According to r²SCAN, HfNbF6 (P4/mmm, no. 123) (P4/mmm-ordered, unlike-pair fraction 33%) has a volume of 17.6 Å³/atom.

At the GGA-PBEsol level, Sr2PdH4 (I4/mmm, no. 139) shows an elastic Debye temperature of 297.9 K.

At the HSE06 level, Ir2Sn2SeS (Pc, no. 7) (-2.4% (010) biaxial strain) shows a computed smallest direct gap of 1.493 eV, an energy relative to the unstrained cell of 21.88 meV/atom and a mean in-plane stress, positive in tension of -7.803 GPa.

According to PET-MAD-S 1.6 (machine-learned potential), LiAgIn2Se4 (I-4) (+2% biaxial strain in the (100) plane, other dimensions held) has an energy relative to the unstrained cell of 5.522 meV/atom and a mean in-plane stress, positive in tension of 1.564 GPa.

At the GGA-PBEsol level, Ta2NbIr3Ga3 (Ama2, no. 40) shows a volume of 15.2 Å³/atom.

According to r²SCAN, Ca2Ir4ZnSn3 (P-4m2) has a formation energy of -0.47 eV/atom.

According to vdW-DF, Cd3Zn2Te4Se (Cm) (at 1.5 GPa) has a hole mass (harmonic mean over directions) of 0.186 m_e.

According to HSE06, NiRu7 (Fm-3m) has a computed band gap of 0.00 eV.

At the PBEsol+D3(BJ) level, Na3BrI2 (Cc) (remark: doubtful: it includes the strain energy of another functional's geometry) shows a formation energy of -1.62 eV/atom.

At the r²SCAN level, AuAlS2 (I-42d, no. 122) shows a hole mass (harmonic mean over directions) of 0.769 m_e.

At the HSE12s level, FeCo3Si2 (C2/m, no. 12) (pressure: 2.5 GPa) shows a computed band gap of 0.00 eV.

At the LDA (VWN) level, MoTaS4 (P-6m2) (-1.5% uniaxial strain along [0001]) shows a density of states within about 0.2 eV of the Fermi level of 0.410 states/eV per atom.